Computed values

## Ba$_3$Ir$_2$O$_9$ in R$\bar{3}$c, No. 167, temperature: 100, grain: 150
r2SCAN results
r2SCAN BTE 4ph share of heat-carrying phonon scattering at T = 100 K: 3.0 %
cutoff MFP giving half of the total lattice thermal conductivity at 100 K by the BTE with the r2SCAN meta-GGA: 58.1 nm